Simulation summary

Q: What does HSE give for a Si atom (bonded to 1 O at 1.65 Å and 3 N at 1.72 to 1.76 Å; 3.0 Å from the defect's centre; 1.8 Å into the amorphous Si3N4 from the interface) at an N dangling bond (backed by two Si) with Se in place of the N (charge 0; 4.2 Å into the amorphous Si3N4 from the interface) in a stack of SiO2 on the Si3N4 substrate (remark: one small model of the interface)?
A: The silicon partial atomic charge (IAO scheme, ground state) is 1.54 e.

Q: What does HSE give for a Si atom (bonded to 1 H at 1.50 Å, 2 O at 1.64 Å and 1 Si at 2.28 Å; bonded to the added H; 0.5 Å into the amorphous SiO2 from the interface) at interstitial H (charge 0; spin moment 1 μB; 0.1 Å into the Si from the interface) in a stack of Si(001)–SiO2 interface model 2 (remark: one small model of the interface)?
A: The silicon partial atomic charge (IAO scheme, ground state) is 1.17 e.